Simulation summary

| Crystal | Symmetry | Case | Functional | Remark | Result |
|---|---|---|---|---|---|
| Ta3Nb4VN8 | Cm | +1.2% biaxial strain in the (001) plane | DFT (PBEsol) | - | DOS near EF (about ±0.4 eV) 0.134 states/eV per atom; energy difference ΔE with respect to the unstrained lattice 6.901 meV/atom; mean in-plane stress (negative in compression) 8.665 GPa |
| intermetallic Fe₉CoPd₂ | #123 | +0.75% biaxial strain in the (001) plane | DFT-LDA | - | DOS near EF (about ±0.4 eV) 1.041 states/eV per atom; degree of spin polarisation around EF -31.63 %; highest spin moment of any atom 2.712 Bohr magnetons |
| Hf₃Nb₂O₁₀ (hafnium niobium oxide) | #139 | +2.4% biaxial strain in the (001) plane | DFT-LDA | doubtful: the average over energy may be far from the value at the Fermi level itself, and can even change the other way | DOS near EF (about ±0.4 eV) 0.520 states/eV per atom |
| Ti₂Co₂GeSi | #174 | -1.5% uniaxial strain along [0001] | DFT (PBEsol) | - | DOS near EF (about ±0.4 eV) 0.791 states/eV per atom; energy difference ΔE with respect to the unstrained lattice 1.946 meV/atom; uniaxial stress (+ tensile, − compressive) -2.785 GPa |
| MgZnGeSe₄ | #12 | - | DFT (PBE) | - | DOS near EF (about ±0.4 eV) 0.255 states/eV per atom |
| Cs₂Rb₂NCl | #6 | - | DFT (PBEsol) | doubtful | DOS near EF (about ±0.4 eV) 0.257 states/eV per atom |
| NiCoSi (nickel cobalt silicide) | #62 | - | rVV10 | doubtful: the average over energy may be far from the value at the Fermi level itself, and can even change the other way | DOS near EF (about ±0.4 eV) 0.742 states/eV per atom |
| CoNi₃Si₈ (cobalt nickel silicide) | #12 | - | DFT (PBE) | - | DOS near EF (about ±0.4 eV) 0.196 states/eV per atom |
| Ta2Nb3MoC6 | P3m1 | -3% biaxial strain in the (11-20) plane, other dimensions held | DFT (PBEsol) | - | DOS near EF (about ±0.4 eV) 0.347 states/eV per atom; energy difference ΔE with respect to the unstrained lattice 53.69 meV/atom; mean in-plane stress (negative in compression) -28.32 GPa |
| ordered Sn₀.₅Ge₀.₅Se₂ | #164 | - | r²SCAN+rVV10 | - | DOS near EF (about ±0.4 eV) 0.197 states/eV per atom |
| Mo3ReS6Se2 | P3m1 | +1.5% biaxial strain in the (0001) plane | GFN1-xTB (tight binding) | doubtful: it relaxed to a cell whose proportions differ from the given one's by over 8% | DOS near EF (about ±0.4 eV) 0.251 states/eV per atom; energy difference ΔE with respect to the unstrained lattice 4.349 meV/atom; mean in-plane stress (negative in compression) 2.564 GPa |
| TaPI | #187 | - | PW91 | - | DOS near EF (about ±0.4 eV) 0.561 states/eV per atom |
| TaNbO4 | P-421m | +2.25% shear strain between [001] and [100] | DFT (PBE) | - | DOS near EF (about ±0.4 eV) 0.457 states/eV per atom; energy difference ΔE with respect to the unstrained lattice 1.792 meV/atom; shear stress 2.108 GPa |
| NbW₃S₈ (niobium tungsten sulfide) | #25 | +3.6% biaxial strain in the (010) plane | r²SCAN+D3(BJ) | - | DOS near EF (about ±0.4 eV) 0.200 states/eV per atom; energy difference ΔE with respect to the unstrained lattice 40.37 meV/atom; mean in-plane stress (negative in compression) 9.370 GPa |
| HfZr₂VN₄ (hafnium zirconium vanadium nitride) | #25 | spins ferromagnetic | DFT (PBE) | - | DOS near EF (about ±0.4 eV) 0.434 states/eV per atom; degree of spin polarisation around EF 20.48 %; highest spin moment of any atom 1.432 Bohr magnetons |
| intermetallic Hf₄AgZnAl₆ | #12 | +1.5% shear strain between [010] and [100] | DFT (PBEsol) | - | DOS near EF (about ±0.4 eV) 0.560 states/eV per atom; energy difference ΔE with respect to the unstrained lattice 1.036 meV/atom; shear stress 1.332 GPa |
| P2Pb2O7 | Fd-3m | - | r2SCAN meta-GGA | doubtful | DOS near EF (about ±0.4 eV) 0.292 states/eV per atom |
| CrTaN₂ (chromium tantalum nitride) | #123 | spins alternating (001) planes | WC | - | DOS near EF (about ±0.4 eV) 0.516 states/eV per atom; highest spin moment of any atom 2.268 Bohr magnetons |
| Ti2Ni2Cu2Al9 | P3m1 | +3.38% shear strain between [0001] and [11-20] | DFT (PBEsol) | - | DOS near EF (about ±0.4 eV) 0.472 states/eV per atom; energy difference ΔE with respect to the unstrained lattice 3.541 meV/atom; shear stress 2.197 GPa |
| Ru11Rh | Amm2 | +1.2% biaxial strain in the (010) plane | r2SCAN meta-GGA | - | DOS near EF (about ±0.4 eV) 0.832 states/eV per atom; mean in-plane stress (negative in compression) 8.086 GPa |
| ordered Bi₂Se₀.₅S₀.₅ | #164 | - | r²SCAN+D3(BJ) | - | DOS near EF (about ±0.4 eV) 0.391 states/eV per atom |
| Zr3VS8 | P2/m | - | r²SCAN+rVV10 | - | DOS near EF (about ±0.4 eV) 0.231 states/eV per atom; degree of spin polarisation around EF 80.39 %; highest spin moment of any atom 1.233 Bohr magnetons |
| pyrite-type NiSe2 | Pa-3 | on the lattice of CuSe2 | vdW-DF-cx | - | DOS near EF (about ±0.4 eV) 0.676 states/eV per atom |
| SnMoTe₄ (tin molybdenum telluride) | #11 | - | DFT-LDA | - | DOS near EF (about ±0.4 eV) 0.632 states/eV per atom |